According to r2SCAN+rVV10, a 5-layer stack of WSe2 in AbA BcB CaC BcB CaC stacking (stacking listed bottom to top, anions in uppercase) (remark: not checked against measurements) has an electrostatic potential offset of layer 5 relative to layer 4 (averaged over each layer's atoms, layers labelled from the bottom) of -53.7 mV and a Δne transferred upwards from layer 4 to layer 5 of 1.52 ×10¹² cm⁻².

At the transition-state theory on r2SCAN+rVV10 level, the reaction O-Mo(NtBu)2(NMe2)* + H2O → O-Mo(NtBu)(NHtBu)(NMe2)(OH)* (addition across a double bond; following O-H* + Mo(NtBu)2(NMe2)2 → O-Mo(NtBu)2(NMe2)* + HNMe2; the grafted Mo is bonded to one O of the surface) on α-cristobalite SiO2(101) with 4.9 single Si-OH groups per nm² (surface cell area 1.63 nm²) (remark: not checked against measurements) shows a log10(k/s⁻¹) from the adsorbed state at 300 °C of 4.0 and a log10(k/s⁻¹) from the adsorbed state at 400 °C of 5.0.